DFT-r2SCAN gives Hf9Mo4Ge [P63/mmc] a shear elastic modulus of 64 GPa and a Young's modulus of elasticity of 167 GPa.